According to PET-OMat-S (machine-learned potential), Ga2TeSe (P3m1, #156) (P3m1-type order, 17% pairs of dissimilar atoms) (remark: doubtful: it includes the strain energy of another functional's geometry) has a ΔE relative to the P3m1 ordered structure (0% unlike pairs) of -1.009 meV atom⁻¹. According to rev-vdW-DF2, W2SSe2Te (P3m1, #156) (P3m1-type order, 10% pairs of dissimilar atoms) has a ΔE relative to the P3m1 ordered structure (0% unlike pairs) of 4.857 meV atom⁻¹.